{"formula": "NaCuPO4", "sg": "P2_12_12_1, orthorhombic", "xc": "r²SCAN+U", "largest spin moment within a sphere [μB]": 0.73, "mean spin splitting in the top 1 eV of filled states [eV]": 0.013, "mean spin splitting in the bottom 1 eV of empty states [eV]": 0.004, "best other order less best altermagnet [meV per magnetic atom]": 1.9}
{"formula": "HfTi6In", "sg": "Amm2", "xc": "r2SCAN", "largest spin moment within a sphere [μB]": 0.67, "mean spin splitting in the top 1 eV of filled states [eV]": 0.044, "mean spin splitting in the bottom 1 eV of empty states [eV]": 0.078, "largest spin polarisation of a current [%]": 20, "best other order less best altermagnet [meV per magnetic atom]": -16}
{"formula": "Zr3Ti2Al3", "sg": "P6_3/mcm, hexagonal", "xc": "r2SCAN", "largest spin moment within a sphere [μB]": 0.59}
{"formula": "Ba3CaRuO6", "sg": "R-3c, rhombohedral", "xc": "r2SCAN", "largest spin moment within a sphere [μB]": 1.17, "mean spin splitting in the top 1 eV of filled states [eV]": 0.001, "mean spin splitting in the bottom 1 eV of empty states [eV]": 0.003, "best other order less best altermagnet [meV per magnetic atom]": 0.4}